Q: What does hybrid DFT (HSE06) give for the (Si_B–H_i) defect complex in h-BN (at the measured lattice, charge +1, spin 1/2, about Cs symmetry) (remark: this charge is never the stable one)?
A: The sum of B atomic spin populations is 0.09 electrons, the sum of H atomic spin populations is 0.02 electrons, the sum of N atomic spin populations is 0.32 electrons and the sum of Si atomic spin populations is 0.58 electrons.

Task: estimate the r²SCAN+rVV10//rev-vdW-DF2 result for CH3C(CH3)O on the (111) surface of platinum (remark: the same calculation in rev-vdW-DF2 missed its lab check on binding energies).
Answer: ΔG of adsorption at 200 °C and a pressure of 10 Pa, harmonic adsorbate model 0.37 eV, ΔG of adsorption at 300 °C and a pressure of 10 Pa, harmonic adsorbate model 0.62 eV and ΔG of adsorption at 400 °C and a pressure of 10 Pa, harmonic adsorbate model 0.87 eV

Q: What does rev-vdW-DF2//r²SCAN+rVV10 give for the reaction OH* → O* + H* (ligand's decomposition on a metal; following H2O → OH* + H) on bare Al(111) (1.10 nm² cell) (remark: not checked against measurements)?
A: The Ea is 0.79 eV and the activation energy for the back reaction is 1.32 eV.

Q: What does r²SCAN+rVV10 give for a Ti atom (bonded to 4 I, and to 3 Si and 4 Ni of the surface) of intact adsorbed TiI4 on bare NiSi(010), in the setting Pnma, whose b is the shortest axis (coverage 0.89 per nm²) (remark: the thin slab distorts; the surface is metastable, as it has a lower form; partly dissociated, with a bond stretched by over 18%; at best metastable, as a reacted form is lower)?
A: The height z (z = 0 at the top heavy atom of the adsorbate-free surface) is 1.3 angstrom.